DFT results

non-crystalline InGaZnO4, O atom (bonded to 3 In and 1 Zn; 2.95 Å from the defect) at an O vacancy holding one H (charge -1; as H on metal; the missing O was bonded to 1 In, 1 Ga and 1 Zn; nearest metals Zn at 2.0 Å, In at 2.1 Å, Ga at 2.2 Å, Ga at 2.6 Å and Ga at 2.9 Å) | LAK on r2SCAN geometries (remark: such values missed their lab check; a learned potential made the glass; it may ionize in a larger cell; metals trap two of the electrons, and in HSE06 such forms are almost never as stable as charge +1; the sign means little, as η is near 1) | ¹⁷O C_Q: -2.06 MHz
methylated amorphous SiO2 with 2.8 Si-CH3/nm² and 1.4 OH/nm² (model of SiOCH), reaction O-[C4H12NSi]* + Ta(NMe2)5 → O-Ta(NMe2)4* + [C4H12NSi]NMe2 (Ta(NMe2)5 = pentakis(dimethylamido)tantalum) at a full inhibitor layer of bis(dimethylamino)dimethylsilane (bound by SiMe2(NMe2)2 + H* → SiC4H12N* + C2H7N; 0.7 per nm²), cell footprint 1.45 nm², gas pressure set to 10 Pa | transition-state theory on optB88-vdW//r2SCAN+rVV10 (remark: not checked against measurements; a higher saddle may lie on the way; from a constrained structure, not a true saddle; one patch of a glass that a learned potential made; the slab may have a lower form; with estimated vibrations) | log k (base 10, k in s⁻¹) for the surface reaction from the adsorbed state at 250 °C: -15.4